DFT results

* Ga2Na2OSe3 [C2, no. 5], uniaxial strain ∥ [010]: +1%: DFT (PBEsol) ΔE vs. the undeformed cell 0.278 meV per atom, uniaxial stress (tension positive) 0.408 GPa
* wurtzite MgSe, uniaxial strain ∥ [11-20]: +1.5%: DFT (LDA) ΔE vs. the undeformed cell 0.727 meV per atom, uniaxial stress (tension positive) 0.613 GPa
* Ag4Au2NbS8Ta [P-4m2, no. 115], (001) plane strained biaxially by -1%: DFT (r2SCAN) ΔE vs. the undeformed cell 1.046 meV per atom, average in-plane stress (tensile positive) -0.630 GPa
* Ga4In2PSb5 [P3m1, no. 156], (11-20) plane strained biaxially by +2.4%: DFT (PBEsol) ΔE vs. the undeformed cell 10.52 meV per atom, average in-plane stress (tensile positive) 2.293 GPa